With r2SCAN+D3(BJ), we obtain for a 2D form of Sb₂Te₃ a valence band maximum below the vacuum level of 5.1 eV.

With MACE-MPA-0 (machine-learned potential), we obtain for tetragonal CoAgAl₂ (P4/mmm, #123) (+1% uniaxial strain along [001]) a wavenumber of the lowest-lying optical phonon at the Brillouin zone centre (negative if imaginary) of 81.20 cm-1.